Rb$_{3}$IrF$_{6}$ (space group P2$_{1}$/c) by HSE06 -> theoretical band gap 4.70 eV
Ni3Ag2Ge (space group P-3) by r2SCAN+rVV10 -> formation energy -0.04 eV/atom